Simulation summary

A neutral helium interstitial defect in Cl6 In1 Sb1 (P312, trigonal) (24 atoms per supercell) was studied in r2SCAN+D3(BJ), where its maximum host-atom displacement equals 0.103 Å.

A neutral gallium-on-zirconium antisite (15-fold site) in Ga1 O1 Zr3 (Cmcm, orthorhombic) (30 atoms per supercell) was studied in r²SCAN, where its maximum host-atom displacement equals 0.285 Å.

Within r²SCAN, a neutral O interstitial in Ir4Zn3Si (I4/mmm) (32-atom cell) is found to have a maximum host-atom displacement of 0.316 Å.

Within rVV10, a neutral oxygen interstitial defect in Mo2 S8 Sn1 W1 (P3m1, trigonal) (36 atoms per supercell) is found to have a maximum host-atom displacement of 0.370 Å.

Within r²SCAN, a neutral arsenic interstitial in As2 Hf3 Sb2 Zr1 (P3m1, trigonal) (32 atoms per supercell) is found to have a maximum host-atom displacement of 0.451 Å.

Within r²SCAN, a neutral Li interstitial in In3Ga5P8 (Amm2) (32-atom cell) is found to have a maximum host-atom displacement of 0.099 Å.

A neutral H interstitial in MoCoNi2 (I4/mmm) (36-atom cell) was studied in r²SCAN, where its maximum host-atom displacement equals 0.048 Å.

Within r²SCAN, a neutral ruthenium interstitial in Ca1 Ge2 Ru2 Sr1 (P4mm, tetragonal) (24 atoms per supercell) is found to have a maximum host-atom displacement of 0.334 Å.

A neutral Li interstitial in SrBi2HfO6 (R3) (30-atom cell) was studied in r²SCAN, where its maximum host-atom displacement equals 0.933 Å.

A neutral Si vacancy (site 3 of 4) in Si2CGe (Pmc21) (32-atom cell) was studied in r²SCAN, where its maximum host-atom displacement equals 0.460 Å.

A neutral N interstitial in HfPt7 (C2/m) (32-atom cell) was studied in r²SCAN, where its maximum host-atom displacement equals 0.148 Å.

Within r²SCAN, a neutral carbon interstitial defect in Ni2 Rh1 Ta1 (Amm2, orthorhombic) (32 atoms per supercell) is found to have a maximum host-atom displacement of 0.207 Å.

Within r²SCAN, a neutral yttrium interstitial in Cu1 P1 Y1 (P63/mmc, hexagonal) (24 atoms per supercell) is found to have a maximum host-atom displacement of 0.894 Å.

A neutral vanadium-site vacancy (14-fold site) in Cr1 V4 (R-3m, rhombohedral) (35 atoms per supercell) was studied in r²SCAN, where its maximum host-atom displacement equals 0.248 Å.

Within PBEsol, a neutral helium interstitial defect in Au2 Cr1 Pd9 (P4/mmm, tetragonal) (24 atoms per supercell) (remark: not the ground state) is found to have a maximum host-atom displacement of 0.157 Å.

A neutral lithium interstitial in Ba3 Bi4 Li4 (C2/m, monoclinic) (33 atoms per supercell) was studied in r²SCAN, where its maximum host-atom displacement equals 0.536 Å.